{"compound": "Al₂Ni₄TiSc", "space_group": "P4/mmm", "method": "r2SCAN meta-GGA", "intrinsic resistivity at 300 K [μΩ-cm]": 26.8}
{"compound": "Al₂ZnNiIr₂Zr₃", "space_group": "Amm2", "method": "GGA-PBEsol", "intrinsic resistivity at 300 K [μΩ-cm]": 48.6}
{"compound": "B27 TiSi", "method": "r2SCAN meta-GGA", "intrinsic resistivity at 300 K [μΩ-cm]": 20.7, "observed": "resistivity 63 μΩ cm (298 K)"}
{"compound": "SiSn", "space_group": "I2₁3", "method": "GGA-PBEsol", "intrinsic resistivity at 300 K [μΩ-cm]": 98.1}